Simulation summary

Crystal & Space group & Case & Theory & Remark & Result \\
\hline
BaTiNiAs2 & I-4m2 & neutral As vacancy, 25-atom cell, from the pure elements & DFT-HSE06 & doubtful: it includes the strain energy of another functional's geometry & formation energy 4.09 eV \\
sulphotsumoite (Bi$_3$Te$_2$S) & - & Cr on the Bi site (Cr$_\text{Bi}$) (next to 3 Bi), 1/18 substitution & rVV10 & - & unit-cell parameter a 4.374 Å; cell parameter along the c axis 23.62 Å; mean dopant-site bond length (CN = 3) 2.938 Å; ΔV$_{atom}$/V$_{atom}$ -2.166 % \\